Simulation summary

clean Al(111), ordered monolayer of the phosphonic acid C18H39O3P (R-PO(OH)2 → RPO3H* + ½ H2, R = octadecyl), coverage 3.63 molecules nm⁻², 1 per surface cell by BEEF-vdW on rev-vdW-DF2 geometries (remark: not checked against measurements) => bare-substrate work function 4.29 eV
clean Au(111), ordered monolayer of the alkyne C6H10 (R-C≡CH → RCC* + ½ H2, R = butyl), coverage 3.92 molecules nm⁻², 2 per surface cell by optB88-vdW on rev-vdW-DF2 geometries (remark: not checked against measurements; noisy by about 0.05 eV; without the herringbone reconstruction) => bare-substrate work function 5.51 eV